Simulation summary

The (Fe$_\text{Ga}$ + P$_\text{N}$) complex in gallium mononitride (charge +1, C3v symmetry) was studied in PBEsol at r2SCAN's lattice, where its bond length r(P–Fe) in the defect centre equals 2.122 angstrom.